First-principles data

TiSi2 [Fddd], Si vacancy, with a the shortest axis and c the longest by RPBE + defect scattering theory (remark: not checked against measurements) -> direction-averaged residual resistivity per atomic percent in the dilute limit 28.2 μΩ cm per at.%